DFT results

Formula & Case & Method & Remark & Gibbs energy rise at 25 °C (between the two points that set ωB97M-V's barrier) [kJ/mol] \\
\hline
the aqueous cleavage of the Si-O bond of Si(GeH3)3-OH (a cluster model of SiGe) by water & 3 further explicit waters, in pure water, associative path & B3LYP-D4/C-PCM & this method missed its lab check & 95.1 \\
the aqueous cleavage of the Si-O bond of Si(CH2OH)(OH)2-OSiH3 (a cluster model of a low-k film or a silane's monolayer) by water (helped by H3PO4) & 3 further explicit waters, etchant at 1 mol/L, associative path & B3LYP-D4/C-PCM & this method missed its lab check & 75.4 \\
Si-Si cleavage reaction between F⁻(aq) and the SiH(SiH$_{3}$)$_{2}$-SiH$_{3}$ cluster model of silicon & reactants plus 6 explicit H2O, etchant conc. 1 M, direct non-adduct route & B3LYP-D4/C-PCM & this method missed its lab check & 128.3 \\
the aqueous oxidation of the Ge-H bond of GeH3-H by peracetic acid with HF & 3 further explicit waters, etchant at 1 mol/L, its parts already together, one-step oxidation & B3LYP-D4/C-PCM & this method missed its lab check; B3LYP-D4 and ωB97M-V disagree, so the saddle may be misplaced; ωB97M-V's barriers for Ge and SiGe are far above those from measured etch rates & 96.2 \\
aqueous-phase oxidation of SiH$_{2}$-Si at its Si-Si bond (edge site, H-passivated Si10 cluster, (100) model) by H$_{2}$O$_{2}$ with F⁻ & 1 mol dm⁻³ preassociated etchant, 3 further water molecules treated explicitly, oxidation in more than one elementary step & B3LYP-D4/C-PCM & this method missed its lab check & 101.4 \\
Si(CH$_{3}$)(NH$_{2}$)$_{2}$–NHSiH$_{3}$ + H2O (aqueous Si–N cleavage assisted by NH$_{3}$, SiCN cluster model) & associative attack at 1 molar etchant, with 3 more water molecules included explicitly & B3LYP-D4/C-PCM & this method missed its lab check; ωB97M-V's Si-N barriers are far below those from measured etch rates & 88.6 \\
solution-phase (water) hydrolytic cleavage of Ge-H in cluster Ge(SiH$_{3}$)$_{3}$-H representing SiGe, under acid with H$_{3}$O⁺ & reactants plus 3 explicit H2O, etchant conc. 1 M, direct non-adduct route & B3LYP-D4/C-PCM & this method missed its lab check; ωB97M-V's barriers for Ge and SiGe are far above those from measured etch rates & 146.9 \\
aqueous cleavage of the Si-N bond of Si(OSi(OH)3)(OH)2-NHSiH3 (a cluster model of nitride with silica on it) by HF2⁻ with NH4⁺ & with 3 extra water molecules treated explicitly, 1 mol L⁻¹ preassembled etchant, via an associative pathway & B3LYP-D4/C-PCM & this method missed its lab check; ωB97M-V's Si-N barriers are far below those from measured etch rates & 31.6 \\
wet-etch step in which OH⁻ breaks the Si-O bond of Si(OH)$_{3}$-OH in water & no further explicit waters, etchant at 1 mol/L, associative path & B3LYP-D4/C-PCM & this method missed its lab check; with so few waters the barrier may be far off & 68.8 \\
the aqueous cleavage of the Si-H bond of SiH2(GeH3)-H (a cluster model of SiGe) by water (helped by NH3) & 3 further explicit waters, etchant at 1 mol/L, associative path & B3LYP-D4/C-PCM & this method missed its lab check & 104.9 \\
reaction of the H$_{2}$PO$_{4}$⁻ anion with Si(CH$_{3}$)(OH)$_{2}$–NHSiH$_{3}$ (model compound for SiCN) that cleaves the Si–N linkage in water & associative attack at 1 molar etchant, with 3 more water molecules included explicitly & B3LYP-D4/C-PCM & this method missed its lab check; ωB97M-V's Si-N barriers are far below those from measured etch rates & 66.2 \\
rupture of the Si–O linkage of Si(CH$_{2}$Cl)(CH$_{3}$)$_{2}$–OSiH$_{3}$ by aqueous F⁻, as a cluster model of a silylated oxide or low-k film & associative attack at 1 molar etchant, with 3 more water molecules included explicitly & B3LYP-D4/C-PCM & this method missed its lab check & 99.3 \\
the aqueous cleavage of the Al-P bond of AlCl2(H2O)-PH2 (a cluster model of AlP) by HCl & 3 further explicit waters, etchant at 1 mol/L, its parts already together, a path on which the metal first binds the new group & B3LYP-D4/C-PCM & this method missed its lab check; the metal has fewer neighbors than in many solids, so may react far more easily than its film; the metal may hold too few waters; ωB97M-V's barriers on metals are below measured ones & 48.3 \\
oxidative attack of ClO⁻ on the Si–Si bond of the Si(SiH$_{3}$)(OH)$_{2}$–SiH$_{3}$ cluster model of Si in water & one-step oxidation, [etchant] = 1 M, 3 extra explicit H2O & B3LYP-D4/C-PCM & this method missed its lab check; only the oxidant's O transfer was searched, and its Cl transfer may be much faster & 47.3 \\
the aqueous cleavage of the Si-Si bond of SiH(OSiH3)(SiH3)-SiH3 (a cluster model of silicon's native oxide) by water (helped by NH3) & 3 further explicit waters, etchant at 1 mol/L, associative path & B3LYP-D4/C-PCM & this method missed its lab check & 78.6 \\
oxidation of the Zn–S bond in the ZnS cluster model Zn(OH)(H$_{2}$O)$_{2}$-SH by H$_{2}$O$_{2}$ in aqueous solution & reactants plus 3 explicit H2O, etchant conc. 1 M, multistep oxidative route & B3LYP-D4/C-PCM & this method missed its lab check; the metal has fewer neighbors than in many solids, so may react far more easily than its film; the metal may hold too few waters; ωB97M-V's barriers on metals are below measured ones & 99.2 \\
aqueous HF-assisted peracetic acid oxidation of the Si-Si bond of Si(SiH$_{3}$)$_{3}$-SiH$_{3}$, a cluster model for silicon & 1 mol dm⁻³ preassociated etchant, 3 further water molecules treated explicitly, oxidation in more than one elementary step & B3LYP-D4/C-PCM & this method missed its lab check & 111.9 \\
the aqueous cleavage of the Sc-N bond of ScF2(H2O)-NHSc(OH)2(H2O) (a cluster model of ScN) by HF & 3 further explicit waters, etchant at 1 mol/L, a path on which the metal first binds the new group & B3LYP-D4/C-PCM & this method missed its lab check; the metal has fewer neighbors than in many solids, so may react far more easily than its film; the metal may hold too few waters; ωB97M-V's barriers on metals are below measured ones; forms with a further bridge, which can be much lower, were left out & 49.6 \\
cleavage of the Si–O bond by H$_{3}$PO$_{4}$ in water for the SiF$_{3}$-OSiH$_{3}$ cluster model of SiO$_{2}$ & associative attack at 1 molar etchant, with 6 more water molecules included explicitly & B3LYP-D4/C-PCM & this method missed its lab check & 35.7 \\
the aqueous cleavage of the Si-Ge bond of SiH2(GeH3)-GeH3 (a cluster model of SiGe) by F⁻ & 2 further explicit waters, etchant at 1 mol/L, associative path & B3LYP-D4/C-PCM & this method missed its lab check; ωB97M-V's barriers for Ge and SiGe are far above those from measured etch rates & 85.8 \\
cleavage of the Si–O bond by H$_{3}$PO$_{4}$ in water for the Si(OSiH$_{3}$)F$_{2}$-OSiH$_{3}$ cluster model of SiO$_{2}$ & no further explicit waters, etchant at 1 mol/L, associative path & B3LYP-D4/C-PCM & this method missed its lab check & 66.1 \\
the aqueous oxidation of the Ge-Ge bond of GeH2(GeH3)-GeH3 (a cluster model of germanium) by H2O2 & 2 further explicit waters, etchant at 1 mol/L, one-step oxidation & B3LYP-D4/C-PCM & this method missed its lab check; ωB97M-V's barriers for Ge and SiGe are far above those from measured etch rates & 156.5 \\
Si-Ge bond-breaking step in wet etching of SiGe (modeled by the Si(OH)$_{2}$F-GeH$_{3}$ cluster) by liquid water & neat H₂O, associative path, 3 added explicit H₂O & B3LYP-D4/C-PCM & this method missed its lab check; ωB97M-V's barriers for Ge and SiGe are far above those from measured etch rates & 80.1 \\
the aqueous oxidation of the Si-Si bond of SiHF2-SiH3 (a cluster model of silicon) by H2O2 with F⁻ & 3 further explicit waters, etchant at 1 mol/L, its parts already together, multistep oxidation & B3LYP-D4/C-PCM & this method missed its lab check & 42.9 \\